Simulation summary

| Formula | System | Theory | ⁶⁹Ga nuclear quadrupole coupling eQV_zz/h [MHz] | Site spin magnetisation (Voronoi-cell integration) [electrons] |
|---|---|---|---|---|
| hexagonal GaN | beryllium–manganese complex (BeGa–MnGa), charge -1, spin 2, about Cs symmetry, nucleus: Ga with 4 N at 1.92 to 1.96 Å, 3.23 Å from the atom with the most spin, mean of 2 alike | PBEsol on HSE06 geometries | -4.98 | 0.012 |